{"formula": "AgCu₂(O₂)(SO₄)₂", "sg": "P1̄, #2", "xc": "r²SCAN+U", "density [g/cm^3]": 4.14, "signed distance to the hull of all other phases (positive above) [meV atom⁻¹]": 37}
{"formula": "ScZr2Sb", "sg": "Cmcm", "xc": "r²SCAN", "density [g/cm^3]": 6.17, "signed distance to the hull of all other phases (positive above) [meV atom⁻¹]": 0, "cohesive energy [eV atom⁻¹]": 5.12, "electronic DOS g(E_F) [per eV per atom]": 0.89}
{"formula": "V₈InC₄", "sg": "C2/m, #12", "xc": "r²SCAN", "density [g/cm^3]": 6.32, "signed distance to the hull of all other phases (positive above) [meV atom⁻¹]": 25, "cohesive energy [eV atom⁻¹]": 5.91, "electronic DOS g(E_F) [per eV per atom]": 0.67}
{"formula": "Y₃Rh", "sg": "Pnma, #62", "case": "no spin", "xc": "r²SCAN", "density [g/cm^3]": 5.63, "cohesive energy [eV atom⁻¹]": 4.96, "electronic DOS g(E_F) [per eV per atom]": 1.233}
{"formula": "ordered Ba₀.₂₅Sr₀.₇₅O", "sg": "Pm3̄m, #221", "xc": "r²SCAN+rVV10", "density [g/cm^3]": 5.32, "signed distance to the hull of all other phases (positive above) [meV atom⁻¹]": 44, "cohesive energy [eV atom⁻¹]": 5.36}
{"formula": "polar Dion–Jacobson phase CsNdNb₂O₇", "xc": "r²SCAN", "density [g/cm^3]": 5.66, "signed distance to the hull of all other phases (positive above) [meV atom⁻¹]": 13}
{"formula": "VS₂ (vanadium(IV) sulfide)", "sg": "P6̄m2, #187", "xc": "r²SCAN+rVV10", "density [g/cm^3]": 3.62, "signed distance to the hull of all other phases (positive above) [meV atom⁻¹]": 13, "cohesive energy [eV atom⁻¹]": 4.75}
{"formula": "ZnGe(PO₄)₂", "sg": "C2/m, #12", "xc": "r²SCAN+rVV10", "density [g/cm^3]": 4.33, "signed distance to the hull of all other phases (positive above) [meV atom⁻¹]": 17, "cohesive energy [eV atom⁻¹]": 5.14}
{"formula": "Zr₃Te", "sg": "I4̄, #82", "xc": "r²SCAN", "density [g/cm^3]": 7.25, "signed distance to the hull of all other phases (positive above) [meV atom⁻¹]": -20, "cohesive energy [eV atom⁻¹]": 5.40, "electronic DOS g(E_F) [per eV per atom]": 0.70}
{"formula": "YAgIn₂", "sg": "I4/mmm, #139", "xc": "r²SCAN", "density [g/cm^3]": 7.70, "signed distance to the hull of all other phases (positive above) [meV atom⁻¹]": 2, "cohesive energy [eV atom⁻¹]": 3.42, "electronic DOS g(E_F) [per eV per atom]": 0.31}
{"formula": "Ba₃Pb₂BiO₉", "sg": "P1̄, #2", "xc": "r²SCAN", "density [g/cm^3]": 8.14, "signed distance to the hull of all other phases (positive above) [meV atom⁻¹]": 0, "cohesive energy [eV atom⁻¹]": 4.59, "electronic DOS g(E_F) [per eV per atom]": 0.07}
{"formula": "Tb₅ZnTe₄", "sg": "C2/m, #12", "xc": "r²SCAN+rVV10", "density [g/cm^3]": 8.00, "electronic DOS g(E_F) [per eV per atom]": 0.364}
{"formula": "Sc₃ZrN₄", "sg": "Cmmm, #65", "xc": "r²SCAN", "density [g/cm^3]": 5.08, "signed distance to the hull of all other phases (positive above) [meV atom⁻¹]": -1, "cohesive energy [eV atom⁻¹]": 6.78, "electronic DOS g(E_F) [per eV per atom]": 0.15}
{"formula": "ordered HgSe₀.₇₅S₀.₂₅", "sg": "R3m, #160", "xc": "r²SCAN", "density [g/cm^3]": 7.76, "signed distance to the hull of all other phases (positive above) [meV atom⁻¹]": 17, "cohesive energy [eV atom⁻¹]": 1.79, "electronic DOS g(E_F) [per eV per atom]": 0.01}
{"formula": "Dy₂(CN₂)NBr", "sg": "Cmmm, #65", "xc": "r²SCAN+rVV10", "density [g/cm^3]": 6.88}
{"formula": "Ru₂Al₃", "sg": "P3̄m1, #164", "xc": "r²SCAN", "density [g/cm^3]": 6.12, "signed distance to the hull of all other phases (positive above) [meV atom⁻¹]": 271, "electronic DOS g(E_F) [per eV per atom]": 0.27}
{"formula": "Na₂MgSnS₄", "sg": "C2, #5", "xc": "r²SCAN+rVV10", "density [g/cm^3]": 2.92, "signed distance to the hull of all other phases (positive above) [meV atom⁻¹]": 49, "cohesive energy [eV atom⁻¹]": 3.65}
{"formula": "HfMn3Pd12", "sg": "Im-3m", "xc": "r²SCAN", "density [g/cm^3]": 11.13, "cohesive energy [eV atom⁻¹]": 4.57, "electronic DOS g(E_F) [per eV per atom]": 0.724}
{"formula": "BaIn₂Ge₂", "sg": "P3̄m1, #164", "xc": "r²SCAN+rVV10", "density [g/cm^3]": 6.07, "signed distance to the hull of all other phases (positive above) [meV atom⁻¹]": 0, "cohesive energy [eV atom⁻¹]": 3.58, "electronic DOS g(E_F) [per eV per atom]": 0.07}
{"formula": "Zn₃SeS₂", "sg": "Cc, #9", "xc": "r²SCAN+rVV10", "density [g/cm^3]": 4.62, "signed distance to the hull of all other phases (positive above) [meV atom⁻¹]": 6, "cohesive energy [eV atom⁻¹]": 3.22}
{"formula": "PaPt₃", "sg": "P6₃/mmc, #194", "xc": "r²SCAN", "density [g/cm^3]": 18.85, "signed distance to the hull of all other phases (positive above) [meV atom⁻¹]": -78, "cohesive energy [eV atom⁻¹]": 6.91, "electronic DOS g(E_F) [per eV per atom]": 0.43}
{"formula": "MoMn₂B₄", "sg": "Immm, #71", "xc": "r²SCAN", "density [g/cm^3]": 6.91, "signed distance to the hull of all other phases (positive above) [meV atom⁻¹]": 12, "cohesive energy [eV atom⁻¹]": 5.69, "electronic DOS g(E_F) [per eV per atom]": 0.32}
{"formula": "β-PbO2", "sg": "P42/mnm", "observed": "density = 9.375 g/cm³ (plattnerite, given as specific gravity), cohesive energy = 970.7 kJ/mol (298 K)", "xc": "r²SCAN", "density [g/cm^3]": 9.35, "signed distance to the hull of all other phases (positive above) [meV atom⁻¹]": -38, "cohesive energy [eV atom⁻¹]": 3.76, "electronic DOS g(E_F) [per eV per atom]": 0.045}
{"formula": "LaGaSe₂", "sg": "Pm, #6", "xc": "r²SCAN", "density [g/cm^3]": 6.09, "signed distance to the hull of all other phases (positive above) [meV atom⁻¹]": 41, "cohesive energy [eV atom⁻¹]": 4.56}
{"formula": "Nb₄SiC₃", "sg": "P6₃/mmc, #194", "xc": "r²SCAN", "density [g/cm^3]": 7.19, "signed distance to the hull of all other phases (positive above) [meV atom⁻¹]": 57, "cohesive energy [eV atom⁻¹]": 7.27, "electronic DOS g(E_F) [per eV per atom]": 0.45}
{"formula": "Ba₂InO₃I", "sg": "P4/nmm, #129", "xc": "r²SCAN", "density [g/cm^3]": 5.96, "signed distance to the hull of all other phases (positive above) [meV atom⁻¹]": -1, "cohesive energy [eV atom⁻¹]": 4.70}
{"formula": "Ti₅B₆", "sg": "Cmmm, #65", "xc": "r²SCAN", "density [g/cm^3]": 4.59, "signed distance to the hull of all other phases (positive above) [meV atom⁻¹]": 3, "cohesive energy [eV atom⁻¹]": 6.46, "electronic DOS g(E_F) [per eV per atom]": 0.36}
{"formula": "Tl2MnSnSe4", "sg": "I-42m", "xc": "r²SCAN+rVV10", "density [g/cm^3]": 6.85, "signed distance to the hull of all other phases (positive above) [meV atom⁻¹]": -6, "cohesive energy [eV atom⁻¹]": 3.41}
{"formula": "Magnéli phase V₅O₉", "xc": "r²SCAN", "density [g/cm^3]": 4.74, "signed distance to the hull of all other phases (positive above) [meV atom⁻¹]": -1, "cohesive energy [eV atom⁻¹]": 6.16}
{"formula": "Mg₆Ge₂Si", "sg": "Immm, #71", "xc": "r²SCAN", "density [g/cm^3]": 2.75, "signed distance to the hull of all other phases (positive above) [meV atom⁻¹]": 0, "cohesive energy [eV atom⁻¹]": 2.82}
{"formula": "Ba₃SnN", "sg": "P6₃/mmc, #194", "xc": "HSE", "density [g/cm^3]": 5.20, "signed distance to the hull of all other phases (positive above) [meV atom⁻¹]": 38}
{"formula": "YbGa₂", "sg": "P6₃/mmc, #194", "xc": "r²SCAN", "density [g/cm^3]": 8.61, "signed distance to the hull of all other phases (positive above) [meV atom⁻¹]": -55, "cohesive energy [eV atom⁻¹]": 3.24, "electronic DOS g(E_F) [per eV per atom]": 0.29}